crystal & space group & system & theory & remark & result \\
\hline
Ge2 La1 Li1(001) surface & Pnma & film thickness 21.5 Å & AM05 & doubtful: it includes the strain energy of another functional's geometry & surface energy σ 1.0 J/m² \\
Sr2Mg5Si3 & P4mm & neutral Si-on-Mg antisite (8-fold site), 30-atom cell, from the pure elements & DFT-PBEsol & - & defect formation enthalpy ΔH$_f$ 0.4 eV \\
Ga3 In5 P8 & Cm & - & DFT-HSE06 & - & calculated largest energy gap near the Fermi level 1.441 eV; calculated ε(lowest unoccupied) − ε(highest occupied) 1.441 eV \\
Pt1 Te1 & R-3m & point defect Ta$_{Pt}$, 1-in-14 replacement & rVV10 & - & substitutional energy 0.4 eV \\
Al1 Cr1 & Fd-3m & point defect Fe$_{Cr}$, 1-in-16 replacement & DFT-HSE06 & doubtful: the moment doesn't fit the electron count, so bands are partly filled on this k-mesh & calculated ε(lowest unoccupied) − ε(highest occupied) 0.000 eV; cell spin magnetic moment 2.5 Bohr magnetons; maximum site-projected spin moment 3.509 Bohr magnetons \\
YAP (yttrium monoaluminate) & - & point defect W$_{Al}$, 1-in-8 replacement & DFT-r2SCAN & - & cell spin magnetic moment 3 Bohr magnetons \\
Ga1 Mg2 O6 Pt1 & R3 & point defect Si$_{Ga}$, 1-in-4 replacement & r2SCAN+D3(BJ) & - & electronic density of states near the Fermi level (within about 0.4 eV) 0.378 states/eV per atom \\
Al1 Lu1 Mg1 O4(11-20) surface & R3m & film thickness 8.4 Å & DFT-r2SCAN & - & surface energy σ 1.3 J/m² \\
Ca2 In2 N1 Sr2(110) surface & I4$_1$/amd & film thickness 7.3 Å & r2SCAN+D3(BJ)-ATM & - & electronic density of states near the Fermi level (within about 0.2 eV) 0.472 states/eV per atom \\
Hf4AlC2Te & P-6m2 & (11-20) surface, 8.4 Å film & DFT-PBEsol & - & electronic density of states near the Fermi level (within about 0.2 eV) 0.610 states/eV per atom \\
Ba5Sb2O2 & C2/m & - & MACE-MPA-0 (machine-learned potential) & - & formation enthalpy -1.7 eV per atom \\
K1 O8 S2 V1 & R-3 & point defect N$_{O}$ (4-fold site), 1-in-32 replacement & DFT-r2SCAN & - & cell spin magnetic moment 7 Bohr magnetons; maximum site-projected spin moment 1.627 Bohr magnetons \\
CaSn2S5 & Pmmn & sheet, 1 layer & optB88-vdW & doubtful: it includes the strain energy of another functional's geometry & formation enthalpy -0.8 eV per atom \\
manganese fluorotitanate & R-3 & neutral point defect Vac$_{Ti}$, 32-atom simulation cell, with respect to the elemental phases & DFT-r2SCAN & doubtful & defect formation enthalpy ΔH$_f$ 12.3 eV \\
Cd1 In4 Mg1 O8 & R3m & neutral point defect Mg$_{In}$ (6-fold site), 28-atom simulation cell, with respect to the elemental phases & DFT-r2SCAN & - & defect formation enthalpy ΔH$_f$ -0.3 eV \\
scheelite-type lutetium vanadate(101) surface & I4$_1$/a & film thickness 9.0 Å & HISS & - & electron affinity χ 2.3 eV \\
ZnSnPSb & I212121 & O substituting for P, 1 in 8 & r2SCAN+D3(BJ) & - & substitutional energy -0.5 eV \\
Hg1 Mg2 S4 Zn1(100) surface & I-42m & film thickness 14.2 Å & r2SCAN+D3(BJ)-ATM+SOC & doubtful: it includes the strain energy of another functional's geometry & surface energy σ 1.2 J/m² \\
Y3NiCu2Al3 & P31m & neutral Al vacancy, 27-atom cell & DFT-PBEsol & - & electronic density of states near the Fermi level (within about 0.4 eV) 0.739 states/eV per atom \\
LaRu2B2 & - & (010) film, about 9 Å thick, with Ce for the outermost La & DFT-r2SCAN & - & net magnetic moment μ 0.1 μB per atom \\
Cu1 Mo1 Zr2 & Fm-3m & neutral point defect Vac$_{Mo}$, 32-atom simulation cell, with respect to the elemental phases & r2SCAN+rVV10 & - & defect formation enthalpy ΔH$_f$ 0.6 eV \\
Al3 As1 N2 & P3m1 & neutral point defect Vac$_{N}$ (site 1 of 4), cell size N$_{atoms}$ = 48 & DFT-r2SCAN & - & electronic density of states near the Fermi level (within about 0.4 eV) 0.126 states/eV per atom \\
B1 Mg2 Pd5 Pt1 & I4mm & - & sX-LDA & - & calculated bandgap 0.0 eV \\
O8 Si1 Ti2 Zr1(100) surface & Cmmm & film thickness 9.5 Å & DFT-HSE06 & - & average nearest-neighbor distance ⟨d$_{NN}$⟩ 1.843 Å; film thickness (nucleus to nucleus) 8.695 Å; minimum atomic pair distance r$_{min}$ 1.689 Å \\